Formula & Symmetry & Functional & Formation energy [eV/atom] \\
\hline
Ni3SnPbS2 & R-3m & RPBE & -0.26 \\